1. Hf-Rh-Al compound Hf$_6$RhAl$_2$ (P$\bar{6}$2m, no. 189): r²SCAN ΔE$_f$ -0.45 eV per atom
2. Na$_2$LiNpCl$_8$ (sodium lithium neptunium chloride) (P2/m, no. 10): r2SCAN+U 6d-projected electron count per Np site in the occupied bands 2.4, 5f-projected electron count per Np site in the occupied bands 3.7, centroid of the occupied Np 5f PDOS (E$_{VBM}$ = 0) -2.02 eV, 3p-projected electron count per Cl site in the occupied bands 5.4, centroid of the occupied Cl 3p PDOS (E$_{VBM}$ = 0) -1.91 eV